Simulation summary

r2SCAN+U+rVV10 gives C12H14MnN4O14 [P-1] an energy above the ground-state hull of 381 meV atom⁻¹ and a density of 1.97 g/cm³.